First-principles data

formula	symmetry	theory	calculated bandgap energy [eV]
KZnP	P-6m2	HSE06@PBE	1.70